Computed values

| Crystal | Symmetry | Theory | Remark | Energy of mixing from Ti2PdSi2 and Ti2PdGe2 in the P4/mbm structure [meV/atom] |
|---|---|---|---|---|
| Ti2PdSiGe | Pmc21 | optB88-vdW | doubtful: it includes the strain energy of another functional's geometry | 3.349 |